{"compound": "m-HfO₂", "system": "Si dopant on a Hf site complexed with a vacancy on the Hf sublattice, charge -3, spin 1/2, about C1 symmetry, nucleus: O with 2 Hf at 2.11 to 2.21 Å, with the most spin", "method": "HSE", "¹⁷O isotropic hyperfine coupling constant [MHz]": -42.5, "axial component of the ¹⁷O hyperfine tensor, (A∥ − A_iso)/2 [MHz]": -130, "¹⁷O nuclear quadrupole coupling e²Qq/h [MHz]": -15.3, "EFG asymmetry parameter η": 0.13, "N↑ − N↓ in the atom's Voronoi cell [electrons]": 0.891, "atomic s spin population ρ_s (PAW sphere) [electrons]": 0.012}